monoclinic GaAlO3 | DFT-r2SCAN | DOS effective mass of electrons mde 0.35 m_0 | hole DOS mass 4.74 m_0 | minimum interband spacing to the next-higher band over near-edge electron states 2.21 eV | electron effective mass in the lightest direction 0.32 m_0 | largest principal value of the conduction-band effective mass tensor 0.38 m_0 | abs(Ec↑ − Ec↓) 0.00 eV
Hf3O3N2 (Cmcm) | r2SCAN, without spin-orbit coupling, at 300 K | DOS effective mass of electrons mde 2.64 m_0 | hole DOS mass 1.51 m_0